When MoO2Cl2 adsorbed on Mo(110) with a precoverage of 10.7 NH nm⁻² (1.12 nm² cell) is calculated with optB88-vdW//rev-vdW-DF2 (remark: the same calculation in rev-vdW-DF2 missed its lab check on clean surfaces; the layer rearranges into a higher form than its reference, and a lower one may exist), the surface binding energy of the adsorbate, Eb (negative if bound) is -2.73 eV.
When the SiCl2CH3* → CH3* + SiCl2* step on ruthenium/silicon-terminated CsCl-type RuSi(110) is calculated with RPBE//rev-vdW-DF2 (remark: not checked against measurements), the reaction energy at infinite separation of the adsorbed species is 0.78 eV.
We ran HISS on the chlorine-on-oxygen substitutional defect in InGaZnO4 (amorphous, 3 K/ps cooling) (at an O site originally bonded to Ga at 1.84 Å, In at 2.06 Å, In at 2.12 Å, Fermi level at the conduction band minimum, against ½Cl2 and ½O2) (remark: a learned potential made the glass; not checked against measurements; one site in one model; the ion has left its site, so it's more like an interstitial near a neutral vacancy; includes a lasting rearrangement of the glass) and found that its defect formation energy E^f[X^q] for q = -1 is 3.63 eV.
When a V_O center in α-quartz silica in #154 (in its lowest form at each charge) is calculated with DFT-HSE06 (remark: not checked against measurements), the P_min (q = +2, EF at VBM), lowest principal value of the elastic dipole tensor Pij (P > 0 for expansion) is -4.0 eV, the second-largest principal value of the elastic dipole tensor Pij at q = +2 with the Fermi level at the valence band edge (positive sign for expansion) is -0.8 eV and the highest elastic dipole principal value for the defect with charge +2, Fermi level at the top of the valence band (expansion positive) is 2.2 eV.
When gaseous Rh(acac)(chd) (name: (acetylacetonato)(1,3-cyclohexadiene)rhodium) is calculated with B2GP-PLYP-D3(BJ)//ωB97X-D3(BJ) (remark: not checked against measurements), the first vertical ionization energy is 7.48 eV, the adiabatic ionisation potential (AIP) is 7.29 eV, the AEA is 0.00 eV and the vertical detachment energy (VDE) of the anion is 0.66 eV.
When the reaction Ba(CH3)* + F* → Ba vacancy + BaF(CH3)(g) at a top Ba atom (originally bonded to 7 F) on (111) BaF2 (1.48 nm² cell) is calculated with rev-vdW-DF2//r2SCAN+rVV10 (remark: not checked against measurements), the ΔE_des of the etch product is 5.21 eV.
When a single Co atom adsorbed on a suspended 2H-MoSe2 monolayer is calculated with dielectric-dependent range-separated hybrid r2SCAN (remark: such values missed their lab check), the (0/+) defect level above the top of the valence band is 1.39 eV, the donor ionization energy (0/+) is 1.05 eV and the vacuum-referenced (+1/0) charge transition level is -4.60 eV.
When the antiphase boundary on (112) in RuGa in Pm-3m (with a shift of 1/2[11-1], after sliding sideways from the ideal structure) is calculated with DFT-r2SCAN (remark: this method missed its lab check), the planar fault energy is 615 mJ/m².
We ran RPBE//rev-vdW-DF2 on the dissociation step *CH3NH2 → *CH3 + *NH2 on the (10-15) facet of Ru (remark: not checked against measurements) and found that its reaction energy at infinite separation of the adsorbed species is -0.87 eV.
When V_O–V_O in bromellite (beryllium oxide) (charge +2, atom: O with 5 Be at 1.65 to 2.06 Å, 2.6 Å from the defect) is calculated with PBEsol ΔSCF on r2SCAN geometries (remark: such values missed their lab check), the binding-energy shift of the O 1s photoemission peak from its position in the defect-free material is 1.20 eV.
When HCl/θ-CuAl2(001) (Al-terminated) is calculated with detailed balance with unit sticking on rev-vdW-DF2 (remark: this method missed its lab check on binding energies; some starts fell apart, so it may be short-lived), the desorption rate constant at 200 °C, log10(k/s⁻¹) is 11.9, the desorption rate constant at 300 °C, log10(k/s⁻¹) is 12.2 and the desorption rate constant at 400 °C, log10(k/s⁻¹) is 12.4.
We ran B3LYP-D4/C-PCM with no outer waters on the monocation [Fe(C3H4N2)(OH)(H2O)4]⁺ in water solution (octahedral, quintet, ligand bound by 1 ring N, protonated at ring N; ligand, in any protonation state: pyrazole) and found that its O–H distance for the bond involving the most positive hydrogen atom is 0.971 Å, its ZPE is 473.6 kJ mol⁻¹ and its co-ordination number of the iron centre is 6.